Crystal & Symmetry & System & Theory & Remark & Substitution energy [eV] \\
\hline
B20 PtAl & - & Al-site Zn (Zn$_{Al}$), 1 in every 16 substituted & PBE & - & 1.22 \\
Bi2 Cs1 & Fd-3m, #227 & Bi-site Pb (Pb$_{Bi}$), 1 in every 16 substituted & PET-MAD-S 1.6 (machine-learned potential) & - & 0.10 \\
PtCuAl4 & P4/mmm & Ag substituting for Cu, 1 in 4 & SCAN & doubtful: it includes the strain energy of another functional's geometry & 0.37 \\
Hf1 O8 Si2 Zr1 & I-4, #82 & Si-site Ga (Ga$_{Si}$) (site 1 of 2), 1 in every 4 substituted & PBEsol & doubtful: it includes the strain energy of another functional's geometry & 4.67 \\
Ag1 Cu1 S1 & Cmcm, #63 & Cu-site Ni (Ni$_{Cu}$), 1 in every 8 substituted & LAK & doubtful: it includes the strain energy of another functional's geometry & 0.35 \\
C5 Ge1 Si6 & P1, #1 & C-site N (N$_{C}$) (site 3 of 5), 1 in every 10 substituted & SCAN & doubtful: it includes the strain energy of another functional's geometry & 0.04 \\
LiNbO2 & P63/mmc & P substituting for O, 1 in 16 & SevenNet-0+D3(BJ) (machine-learned potential) & - & 4.68 \\
Pb3 S2 Se1 & I4/mmm, #139 & Se-site Cl (Cl$_{Se}$), 1 in every 5 substituted & r2SCAN+rVV10 & - & -0.22 \\
Ga3AlAs3Sb & Pm & Ge substituting for Al, 1 in 4 & r²SCAN & doubtful & 1.61 \\
Mg3 O4 Zn1 & Pm-3m, #221 & Zn-site Ag (Ag$_{Zn}$), 1 in every 4 substituted & PET-OMat-S (machine-learned potential) & - & 3.51 \\
Ca1 Mg2 & P6$_3$/mmc, #194 & Ca-site Hf (Hf$_{Ca}$), 1 in every 12 substituted & PBEsol & doubtful & 1.81 \\
Al2 Ga3 In1 P6 & Pmm2, #25 & Al-site Pb (Pb$_{Al}$), 1 in every 4 substituted & PBEsol & - & 2.46 \\
Mo1 Se1 Te3 W1 & P3m1, #156 & W-site Bi (Bi$_{W}$), 1 in every 4 substituted & rev-vdW-DF2 & - & 3.05 \\
Mo1 Nb1 Se4 & P-6m2, #187 & Mo-site Bi (Bi$_{Mo}$), 1 in every 4 substituted & rSCAN & doubtful: it includes the strain energy of another functional's geometry & 4.26 \\
rutile-type SiO$_2$ & - & O-site F (F$_{O}$), 1 in every 16 substituted & PBEsol & - & 4.55 \\
C1 Hf1 N1 Nb1 & R3m, #160 & Hf-site Ti (Ti$_{Hf}$), 1 in every 7 substituted & MACE-MPA-0 (machine-learned potential) & - & 0.30 \\
Zr2N & P42/mnm & O substituting for N, 1 in 8 & PBEsol & - & -1.61 \\
Mo1 S3 Se1 Ta1 & P3m1, #156 & S-site Sb (Sb$_{S}$) (site 1 of 3), 1 in every 12 substituted & PET-MAD-S 1.6 (machine-learned potential) & doubtful: it includes the strain energy of another functional's geometry & 2.73 \\
ilmenite-type MgSnO$_3$ & - & Mg-site Na (Na$_{Mg}$), 1 in every 8 substituted & r²SCAN & doubtful: it includes the strain energy of another functional's geometry & 4.95 \\
Co4SiGe3 & R3 & Sb substituting for Si, 1 in 4 & r2SCAN+SOC & doubtful: it includes the strain energy of another functional's geometry & 2.00 \\
Ge1 O4 Si1 & Cmmm, #65 & Si-site In (In$_{Si}$), 1 in every 4 substituted & vdW-DF-cx & doubtful: it includes the strain energy of another functional's geometry & 6.01 \\
Hf2 Mn1 & Fd-3m, #227 & Mn-site Co (Co$_{Mn}$), 1 in every 8 substituted & PBE & doubtful: it includes the strain energy of another functional's geometry & -0.57 \\
3C-AlN & - & N-site Se (Se$_{N}$), 1 in every 27 substituted & PBE & doubtful: it includes the strain energy of another functional's geometry & 4.93 \\
Cu1 Ga1 S1 Se1 & Cc, #9 & S-site Cl (Cl$_{S}$), +0.75% (001) epitaxial strain ({001} in tetragonal indexing), dopant fraction 1/8 & PET-OMat-S (machine-learned potential) & - & 0.56 \\